When amorphous Si₃₄Se₆₆ (at.%) is calculated with r2SCAN with HSE06's shift (remark: a learned potential made the glass), the refractive index at 1550 nm is 2.099.
We ran r2SCAN with HSE06's shift on amorphous Ge9Ag5Te66S20 (remark: a learned potential made the glass) and found that its refractive index at 1550 nm is 4.293.
When amorphous Ge₂₆Si₂₃Te₅₁ (at.%) is calculated with r2SCAN with HSE06's shift (remark: a learned potential made the glass), the refractive index at 1550 nm is 3.971.
We ran r2SCAN with HSE06's shift on amorphous Ge44Sb19Se37 (remark: a learned potential made the glass) and found that its refractive index at 1550 nm is 4.132.